Compound; Symmetry; Case; Functional; Remark; Quadrupole coupling eQVzz/h of ²⁷Al [MHz]; Net spin on the atom (in its Voronoi cell) [electrons]
alpha-alumina; R-3c, #167; hafnium–germanium complex (Hf_Al–Ge_Al), charge +1, spin 1/2, about C3 symmetry, nucleus: Al with 6 O at 1.83 to 1.98 Å, 3.4 Å from the atom with the most spin, mean of 3 alike; PBEsol on HSE06 geometries; this charge is never the stable one; 2.76; 0.003
AlN (aluminum nitride); -; vacancy–magnesium complex (V_Al–Mg_Al), charge -1, spin 3/2, about Cs symmetry, nucleus: Al with 4 N at 1.87 to 1.89 Å, 3.74 Å from the atom with the most spin, mean of 2 alike; PBEsol on HSE06 geometries; -; -3.53; 0.002